Simulation summary

PBEsol gives the (10-10) surface plane of V₂ScB₆ (space group P6/mmm) (4.5 Å thick film) a mean density of states in a window of roughly ±0.2 eV centred on E_F of 0.569 states/eV per atom.

r2SCAN+rVV10 gives a neutral Te vacancy defect (next to 2 Hg, 1 Pb and 3 Sn) in HgSn₃Pb₂Te₆ (space group P-1) (36-atom cell, μ_i = μ_i(pure element)) (remark: doubtful: it includes the strain energy of another functional's geometry) a formation enthalpy of 0.74 eV.